{"formula": "poitevinite (CuSO4·H2O)", "xc": "r2SCAN", "average phonon frequency of the Cu atoms [cm⁻¹]": 193, "average phonon frequency of the H atoms [cm⁻¹]": 1700, "average phonon frequency of the S atoms [cm⁻¹]": 677, "average phonon frequency of the O atoms [cm⁻¹]": 502}
{"formula": "LaAlO3", "sg": "Imma", "xc": "r2SCAN", "average phonon frequency of the La atoms [cm⁻¹]": 137, "average phonon frequency of the Al atoms [cm⁻¹]": 430, "average phonon frequency of the O atoms [cm⁻¹]": 434}
{"formula": "Ca5Pb9MnSi9O33", "sg": "P-6", "xc": "r2SCAN+U", "average phonon frequency of the Ca atoms [cm⁻¹]": 207, "average phonon frequency of the Pb atoms [cm⁻¹]": 84, "average phonon frequency of the Mn atoms [cm⁻¹]": 177, "average phonon frequency of the Si atoms [cm⁻¹]": 580, "average phonon frequency of the O atoms [cm⁻¹]": 454}
{"formula": "O'3-sodium nickel dioxide", "sg": "C2/m, No. 12", "xc": "r2SCAN+U", "average phonon frequency of the Na atoms [cm⁻¹]": 241, "average phonon frequency of the Ni atoms [cm⁻¹]": 295, "average phonon frequency of the O atoms [cm⁻¹]": 444}
{"formula": "Cr2MoSiO6", "sg": "P1", "xc": "r2SCAN+U", "average phonon frequency of the Cr atoms [cm⁻¹]": 278, "average phonon frequency of the Mo atoms [cm⁻¹]": 222, "average phonon frequency of the Si atoms [cm⁻¹]": 468, "average phonon frequency of the O atoms [cm⁻¹]": 495}
{"formula": "SrNbO3", "sg": "Pnma, No. 62", "xc": "r2SCAN", "mean vibrational frequency [cm⁻¹]": 312, "θD (from mean phonon frequency) [K]": 599, "width of the widest forbidden frequency range between phonon bands [cm⁻¹]": 78, "zero-point energy [meV atom⁻¹]": 58.1, "isochoric specific heat capacity (298 K) [J/(g K)]": 0.440}
{"formula": "Mg14NiVO16", "sg": "P4/mmm, No. 123", "xc": "r2SCAN+U", "average phonon frequency of the Mg atoms [cm⁻¹]": 348, "average phonon frequency of the Ni atoms [cm⁻¹]": 230, "average phonon frequency of the V atoms [cm⁻¹]": 295, "average phonon frequency of the O atoms [cm⁻¹]": 448}
{"formula": "A15 Nb3Ir", "xc": "r2SCAN", "average phonon frequency of the Nb atoms [cm⁻¹]": 183, "average phonon frequency of the Ir atoms [cm⁻¹]": 115}
{"formula": "BaCaTi2O6", "sg": "Amm2, No. 38", "xc": "r2SCAN", "average phonon frequency of the Ba atoms [cm⁻¹]": 120, "average phonon frequency of the Ca atoms [cm⁻¹]": 183, "average phonon frequency of the Ti atoms [cm⁻¹]": 335, "average phonon frequency of the O atoms [cm⁻¹]": 401}
{"formula": "CdBeO2", "sg": "I-42d", "xc": "r2SCAN", "average phonon frequency of the Cd atoms [cm⁻¹]": 128, "average phonon frequency of the Be atoms [cm⁻¹]": 634, "average phonon frequency of the O atoms [cm⁻¹]": 463}
{"formula": "Sc2VO4(AsO4)", "sg": "I-4m2, No. 119", "xc": "r2SCAN", "average phonon frequency of the Sc atoms [cm⁻¹]": 251, "average phonon frequency of the V atoms [cm⁻¹]": 432, "average phonon frequency of the As atoms [cm⁻¹]": 337, "average phonon frequency of the O atoms [cm⁻¹]": 451}
{"formula": "InP2S6", "sg": "R3, No. 146", "xc": "r2SCAN+rVV10", "average phonon frequency of the In atoms [cm⁻¹]": 100, "average phonon frequency of the P atoms [cm⁻¹]": 367, "average phonon frequency of the S atoms [cm⁻¹]": 231}
{"formula": "KAlBr4 (potassium tetrabromoaluminate)", "sg": "Pnna, No. 52", "xc": "r2SCAN+rVV10", "average phonon frequency of the K atoms [cm⁻¹]": 101, "average phonon frequency of the Al atoms [cm⁻¹]": 343, "average phonon frequency of the Br atoms [cm⁻¹]": 97}
{"formula": "BaGeSe3", "sg": "Cmce, No. 64", "xc": "r2SCAN+rVV10", "average phonon frequency of the Ba atoms [cm⁻¹]": 69, "average phonon frequency of the Ge atoms [cm⁻¹]": 201, "average phonon frequency of the Se atoms [cm⁻¹]": 129}
{"formula": "Ba4Nb3O10", "sg": "I4/mmm, No. 139", "xc": "r2SCAN", "average phonon frequency of the Ba atoms [cm⁻¹]": 105, "average phonon frequency of the Nb atoms [cm⁻¹]": 241, "average phonon frequency of the O atoms [cm⁻¹]": 379}
{"formula": "Ba2ZnRhO6", "sg": "Fm-3m, No. 225", "xc": "r2SCAN", "mean vibrational frequency [cm⁻¹]": 278, "θD (from mean phonon frequency) [K]": 534, "width of the widest forbidden frequency range between phonon bands [cm⁻¹]": 43, "zero-point energy [meV atom⁻¹]": 51.7, "isochoric specific heat capacity (298 K) [J/(g K)]": 0.388}
{"formula": "BaAu2(SO4)4", "sg": "C2/m, No. 12", "xc": "r2SCAN", "average phonon frequency of the Ba atoms [cm⁻¹]": 96, "average phonon frequency of the Au atoms [cm⁻¹]": 146, "average phonon frequency of the S atoms [cm⁻¹]": 664, "average phonon frequency of the O atoms [cm⁻¹]": 518}
{"formula": "CsTeF5 (caesium pentafluorotellurate(IV))", "sg": "Pnma, No. 62", "xc": "r2SCAN", "average phonon frequency of the Cs atoms [cm⁻¹]": 55, "average phonon frequency of the Te atoms [cm⁻¹]": 185, "average phonon frequency of the F atoms [cm⁻¹]": 271}
{"formula": "NbO(PO4)", "sg": "Pna21", "xc": "r2SCAN", "average phonon frequency of the Nb atoms [cm⁻¹]": 261, "average phonon frequency of the P atoms [cm⁻¹]": 653, "average phonon frequency of the O atoms [cm⁻¹]": 483}
{"formula": "ZnMn2GeO6", "sg": "R3, No. 146", "xc": "r2SCAN+U", "average phonon frequency of the Zn atoms [cm⁻¹]": 165, "average phonon frequency of the Mn atoms [cm⁻¹]": 276, "average phonon frequency of the Ge atoms [cm⁻¹]": 273, "average phonon frequency of the O atoms [cm⁻¹]": 460}
{"formula": "hexagonal perovskite Ba5Nb4O15", "xc": "r2SCAN", "average phonon frequency of the Ba atoms [cm⁻¹]": 105, "average phonon frequency of the Nb atoms [cm⁻¹]": 253, "average phonon frequency of the O atoms [cm⁻¹]": 392}
{"formula": "M-fergusonite terbium orthoniobate", "xc": "r2SCAN", "average phonon frequency of the Tb atoms [cm⁻¹]": 138, "average phonon frequency of the Nb atoms [cm⁻¹]": 265, "average phonon frequency of the O atoms [cm⁻¹]": 442}
{"formula": "B2 cobalt monosilicide", "xc": "r2SCAN", "average phonon frequency of the Co atoms [cm⁻¹]": 215, "average phonon frequency of the Si atoms [cm⁻¹]": 311}
{"formula": "alpha-dineodymium trisulfide", "xc": "r2SCAN", "average phonon frequency of the Nd atoms [cm⁻¹]": 112, "average phonon frequency of the S atoms [cm⁻¹]": 225}